LaVSn3 [P63/mmc]
functional: r2SCAN
AFM ordering temperature (TN): 934 K
magnetic transition temperature (MFA): 1370 K
Curie–Weiss temperature: -691 K
bandwidth of the spin-wave dispersion: 465 meV
maximum spin-wave velocity: 150 km s⁻¹

Ti₆FeZn₂ [P6̄2m, No. 189]
functional: r2SCAN
ħω_p: 2.33 eV
Fermi velocity vF (rms): 1.63 ×10⁵ m/s
bulk resistivity × electron mean free path: 17.8 ×10⁻¹⁶ Ω m²
lowest plasma frequency ωp: 1.33 eV
largest intraband plasma frequency: 3.57 eV
resistivity × MFP along the best axis: 8.90 ×10⁻¹⁶ Ω m²

D022-MgAl3 [I4/mmm]
functional: r2SCAN
spectral width of the hyperbolic regime: 0.00 eV
⟨ε2^inter⟩ (800–2500 nm): 60

HfSnS₄ [P2/m, No. 10]
functional: r2SCAN+rVV10
elastic stiffness constant C44: 9.5 GPa
elastic stiffness constant C55: 8.8 GPa
elastic stiffness constant C66: 42.5 GPa
elastic stiffness constant C15: -2.1 GPa
elastic stiffness constant C25: 2.2 GPa
elastic stiffness constant C35: -0.3 GPa

Cs₂Pb₂Ti₂O₇ [P3̄m1, No. 164]
functional: r2SCAN
electron effective mass m*: 0.84 m_0

C₁₇H₁₆O₄ [P1, No. 1]
functional: r2SCAN+rVV10
ΔHf: -0.19 eV/atom

Tl₂PbIn₂Cl₆ [C2/m, No. 12]
functional: r2SCAN+rVV10
occupation n_6s per Tl atom: 1.9
occupied Tl 6s band centre relative to the VBM: -4.15 eV
occupation n_6p per Tl atom: 0.7
occupation n_6s per Pb atom: 2.0
occupied Pb 6s band centre relative to the VBM: -7.01 eV
occupation n_6p per Pb atom: 1.2

Cu4O(AsO4)2 [P-1]
functional: HSE06
computed Eg: 3.70 eV

V₃O₅F₃ [Cc, No. 9]
functional: r2SCAN+U
occupation n_3d per V atom: 2.9
occupied V 3d band centre relative to the VBM: -4.24 eV
occupation n_2p per O atom: 4.7
occupied O 2p band centre relative to the VBM: -3.94 eV
occupation n_2p per F atom: 5.6
occupied F 2p band centre relative to the VBM: -4.96 eV

Pt₅AgGe [P4/mmm, No. 123]
functional: r2SCAN
occupation n_5d per Pt atom: 9.0
centre of gravity of the occupied Pt 5d states with respect to the Fermi energy: -2.94 eV
occupation n_4d per Ag atom: 9.8
centre of gravity of the occupied Ag 4d states with respect to the Fermi energy: -4.33 eV
occupation n_4s per Ge atom: 1.4
centre of gravity of the occupied Ge 4s states with respect to the Fermi energy: -9.93 eV

Ti₃BTe [P2₁/m, No. 11]
functional: r2SCAN
imaginary part of the dielectric constant due to interband transitions at 3 eV: 15
imaginary part of the dielectric constant due to interband transitions at 5 eV: 9.0

LaMgAu₂Zn [I4̄m2, No. 119]
functional: r2SCAN
shortest Au–Zn distance: 2.71 angstrom
shortest Mg–Au distance: 2.71 angstrom
shortest La–Au distance: 3.26 angstrom

Ta₂GaSb₃ [P4̄m2, No. 115]
functional: r2SCAN
Ta-5d N(EF) per eV per Ta atom: 0.61
Ga-4s N(EF) per eV per Ga atom: 0.021
Ga-4p N(EF) per eV per Ga atom: 0.088
Sb-5s N(EF) per eV per Sb atom: 0.012
Sb-5p N(EF) per eV per Sb atom: 0.11

NiRhB [Fdd2]
functional: r2SCAN
mean atoms-in-molecules (AIM) charge on Ni: 0.18 e
mean atoms-in-molecules (AIM) charge on Rh: -0.23 e
mean atoms-in-molecules (AIM) charge on B: 0.04 e

Nb₂Ru₅Ge [Pbam, No. 55]
functional: r2SCAN
occupation n_4p per Ge atom: 2.8
centre of gravity of the occupied Ge 4p states with respect to the Fermi energy: -4.15 eV

Ra3Yb4O9 [R32]
functional: r2SCAN
net magnetization: 0.17 T